Simulation summary

HISS gives Fe2Co [I4/mmm] (at 16 GPa) a D(E) averaged from about 0.2 eV below to about 0.2 eV above EF of 0.238 states/eV per atom, a degree of spin polarisation around EF of -13.25 % and a maximum local spin moment of 3.179 μ_B.

PBEsol gives Si3Ge3N8 [R-3m] (on the lattice of Zr3Si3N8) (remark: without LO-TO splitting) a highest phonon wavenumber at q = 0 (without LO–TO splitting) of 704 cm^-1.